First-principles data

zinc-blende CdS [F-43m], Au on Cd's site by DFT (r2SCAN) (remark: the spin is unsure; this charge state isn't settled) -> local moment on the Au atom (charge +2, in its PAW sphere) 0.24 μB